Calculated properties

Compound & Case & Method & Remark & Adsorption-induced change in the spin magnetic moment of the ferromagnetic slab [μB per molecule] \\
\hline
bare Co(0001) surface & ordered monolayer of the amine C18H39N (R-NH2 → RNH2*, R = octadecyl), Γ = 5.44 molecules nm⁻², 2/cell & r2SCAN+rVV10 on rev-vdW-DF2 geometries & not checked against measurements; uncertain by about 0.2 μB & 0.0 \\